compound	space group	case	functional	remark	result	lab value
norsethite BaC₂MgO₆	#167	-	r2SCAN+D4	-	calculated direct band gap 5.110 eV	-
titanium nitride (TiN)	-	-	DFT (PBE)	-	heat of formation -1.7 eV per atom	formation enthalpy = -336.6 kJ/mol (NaCl type)
ordered Hf₀.₂₅Zr₀.₇₅O₂	#115	+1.6% biaxial strain in the (110) plane	DFT (PBEsol)	-	strain perpendicular to the (110) plane -0.663 %	-
AlGaLa₂O₆	#123	-	MACE-MPA-0 (machine-learned potential)	-	heat of formation -3.1 eV per atom	-
InLi₃	#225	on the lattice of Li3Hg	DFT (PBEsol)	-	bulk elastic modulus 33 GPa	-
hcp Al	P63/mmc	-2.4% biaxial strain in the (0001) plane, other dimensions held	DFT (PBE)	doubtful	strain energy per atom 13.50 meV atom⁻¹	-
MoCrO3S3	Pm	-	PBE+D3(BJ)	-	volume 21 Å^3/atom	-
Cu₂GaInO₄	#10	-	revPBE	-	calculated direct band gap 0.685 eV	-
AgCuZn₂	#123	-	DFT (LDA)	-	density of states N(E) averaged over approximately E_F ± 0.2 eV 0.255 states/eV per atom; ⟨v_F⟩ 11.97 10⁵ m/s	-
GeSi3O8	Cmmm	+3% biaxial strain in the (010) plane, other dimensions held	rigid-ion Morse (force field)	-	strain energy per atom 34.73 meV atom⁻¹; mean in-plane stress σ_∥ (positive = tensile) 20.01 GPa	-
B1 lithium chloride	-	+2.4% biaxial strain in the (110) plane, other dimensions held	GW (G₀W₀@PBE)	-	calculated energy gap 8.9 eV	unstrained LiCl (NaCl structure, Fm-3m): band gap = 9.5 eV (approximate value)
NiSbTe₄	#10	-	PBE+D3(BJ)	-	heat of formation -0.1 eV per atom	-